## orthorhombic Sn$_2$Ni$_3$Sb (space group Cmcm)
r²SCAN results
bulk modulus K: 128 GPa

## monoclinic Gd$_4$Te$_7$ (space group P2)
r²SCAN results
bulk modulus K: 55 GPa

## triclinic AlZn$_3$CuS$_5$ (space group P1)
r2SCAN+rVV10 results
bulk modulus K: 84 GPa

## KFeP (space group P4/nmm)
r2SCAN+rVV10 results
bulk modulus K: 15 GPa

## tetragonal Cu$_4$Mg$_8$Ca (space group I4/mmm)
r²SCAN results
bulk modulus K: 55 GPa

## ZnGaAsS (space group R3m)
PBEsol results
bulk modulus K: 72 GPa

## cubic TiBa$_4$As$_4$ (space group P-43n)
r2SCAN+rVV10 results
bulk modulus K: 42 GPa

## monoclinic HfSc$_5$N$_4$ (space group C2/m)
r²SCAN results
bulk modulus K: 152 GPa